M06-SX gives Ac$_{2}$SeTeCl$_{2}$ in P$\bar{3}$m1 a V/N of 30.1 Å^3/atom.